Computed values

When perovskite SrTiO3 ((111) film at +0.5% biaxial strain, space group Cc, pseudocubic axes a ≤ b ≤ c) is calculated with r²SCAN+rVV10 (remark: not checked against measurements; functionals disagree on how polar it is; the cell is polar, so this may be a frozen ferroelectric's response; its symmetry isn't settled; omits the quantum motion that keeps real SrTiO3 non-polar), the ionic polarization P_ion (nominal charges) is 11.7 μC cm⁻².